Calculated properties

With r2SCAN with HSE06 band edges, we obtain for S-site O in strontium disulfide (I4/mcm) (growth conditions most conducive to defect formation) (remark: further charges may be stable) a defect formation energy E^f for a mid-gap Fermi level of 2.00 eV.
Calculations on the (100) BaSr₂SnO surface (P4/mmm) (outermost layer a half-occupied layer of BaSrO, subsurface SrSn) with r2SCAN+rVV10 yield an E_surf of 0.82 J/m2.
With DFT (r2SCAN), we obtain for the (51-2) Sr₆Mg₇H₂₆ surface (C2/m) (outermost layer a half-occupied layer of H, subsurface H, H, a half-occupied layer of H and 2 H, from the bulk band edges) an ionization potential of 5.32 eV.
Calculations on H in an interstitial position in Ag₂BeGeS₄ (I-4) (growth conditions most conducive to defect formation) with r2SCAN with HSE06 band edges yield a defect formation energy E^f for a mid-gap Fermi level of 1.61 eV.
With r2SCAN with HSE06 band edges, we obtain for Cu in an interstitial position in hexagonal lithium phosphide (P6₃/mmc) a transition level ε(+/0) measured from the VBM of 1.27 eV and a donor ionization energy (+/0) of 0.04 eV.
Calculations on the (001) SrPtAuSn₂ surface (P4/nmm) (outermost layer a half-occupied layer of Au, subsurface Sn) with DFT (r2SCAN) yield an E_surf of 0.86 J/m2.
Calculations on the Zn-Si pair (Zn_{In}–Si_{In}) in c-indium oxide with DFT (r2SCAN) yield a transition level ε(+/0) measured from the VBM of 0.28 eV.
With r2SCAN+rVV10, we obtain for tantalum trisulfide (P2₁/m) an electron affinity of the monolayer of 5.66 eV, a layer thickness between outermost atomic planes of 6.55 Å, a stacking period per layer in the parent crystal of 7.76 Å and a closest interlayer contact distance of 3.38 Å.
With r2SCAN+U, we obtain for the (100) HfVF₆ surface (Fm-3m) (outermost layer a half-occupied layer of F, subsurface HfVF₄, 2 F and HfVF₄, from the bulk band edges) an electron affinity (EA) of 2.23 eV.
With hybrid DFT (HSE06), we obtain for Y-site Zr in YAgMgF₆ (P4₂nm) a transition level ε(+/0) measured from the VBM of 4.10 eV, a donor ionization energy (+/0) of 0.83 eV, an acceptor ionization energy (0/-) of 4.65 eV and a transition level ε(0/-) measured down from the CBM of 0.28 eV.
With r2SCAN+U+rVV10, we obtain for the (10-1) face of cesium hexachlorotungstate(V) (C2/c) (outermost layer Cl, subsurface Cl and Cl) an E_surf of 0.16 J/m2.
With DFT (r2SCAN), we obtain for the (101) surface of RuSn2 (I4/mcm) (ending in Sn over Ru) an E_surf of 0.99 J/m2.